First-principles data

crystal; system; method; shortest bond length between an Si atom of the adsorbate and an Pd atom of the surface [Å]
Si₂H₆ on unpassivated, bare Pd(111); coverage 0.95 per nm², reacted: split into 2 × SiH (on Pd) and 4 × H (on Pd), 4 Si-H and 1 Si-Si bonds opened; rev-vdW-DF2; 2.24